First-principles data

crystal	space group	system	theory	remark	result
Bi2OSF2	Pmc21	Ti substituting for Bi (7-fold site), 1 in 8	r2SCAN+D3(BJ)	-	calculated max. energy gap near EF 1.712 eV; calculated E_gap (HOMO-LUMO) 0.584 eV
hafnium niobium vanadium oxide HfNbV₂O₈	Cm, no. 8	Sc replacing vanadium (6-fold site), substitution level 1/6	r2SCAN meta-GGA	-	a-axis length 12.63 Å; cell parameter along the b axis 3.871 Å; c-axis length 6.681 Å; average nearest-neighbor distance at the 6-coordinate dopant site 2.104 Å; relative change in volume per atom 1.273 %
HfBa₂S₂Se₂ (001)	I4/mmm, no. 139	film thickness 16.2 Å	DFT (PBEsol)	-	specific surface energy 0.30 J m-2
Pt2Se3Te	P2/m	neutral Se vacancy (site 3 of 3), 24-atom cell	r2SCAN meta-GGA	-	electronic DOS in a window of about ±0.4 eV centered on the Fermi energy 0.304 states/eV per atom
niobium tungsten boride NbWB	P2₁/m, no. 11	-	DFT (PBEsol)	-	electronic DOS in a window of about ±0.4 eV centered on the Fermi energy 0.312 states/eV per atom
W₂S₃Te	P2/m, no. 10	-	r2SCAN+D3(BJ)	-	a-axis length 5.600 Å; cell parameter along the b axis 3.256 Å; c-axis length 13.03 Å
yttrium ruthenium silicide YRuSi	P4/nmm, no. 129	neutral native Ru interstitial, vs. pure elements, 24 atoms/cell	SCAN+rVV10	doubtful: it includes the strain energy of another functional's geometry	formation enthalpy 1.38 eV
ZnSr₂GeN (010)	P2₁/m, no. 11	film thickness 3.8 Å	optB88-vdW	-	calculated E_gap 0.42 eV